r2SCAN+rVV10 predicts that initially clean GaAs(110) after adsorption of 8.9 Br atoms per nm² (1.35 nm² slab cell) (remark: a rebuilt layer, which a real surface needn't reach; from a provisional projection) has a Br-Ga ICOHP (avg.), added Br attached to 2 Ga of -4.04 eV and an ICOBI_avg (Br–Ga) for added Br with 2 Br–Ga bonds of 0.61.